DFT results

| Formula | Space group | System | Method | Bulk modulus K [GPa] |
|---|---|---|---|---|
| hexagonal lithium arsenide (Li3As) | No. 194 | fixed Li3P cell | GGA-PBEsol | 50 |